DFT results

The reaction AsH2C(CH3)3(g) → AsHC(CH3)3* + H* (dissociative adsorption; AsHC(CH3)3 goes to the In atom and H to the P atom) at two bonded surface atoms (bare In and bare P) on clean (110) surface of InP (simulation cell of area 1.47 nm²) was studied in r²SCAN+rVV10, where its TS bond length of the new As-In bond equals 2.66 Å, its TS bond length of the new H-P bond equals 1.71 Å, its TS bond length of the scissile As-H bond equals 1.84 Å and its TS imaginary frequency (lower bound) equals 693 cm⁻¹.